According to r²SCAN, Pt8Ga in No. 139 has a shear modulus μ of 65 GPa and a modulus of elasticity of 179 GPa. According to r²SCAN, Hf2Te3 in No. 148 has a shear modulus μ of 38 GPa and a modulus of elasticity of 94 GPa.